Compound, Symmetry, Theory, Result
Hf5TiN6, P4/mmm, AM05, N(E) within ~0.4 eV of EF 0.326 states/eV per atom
Sn3GeSi2N8, "Pm, #6", GGA-PBE, cell volume per atom 14.0 Å³ per atom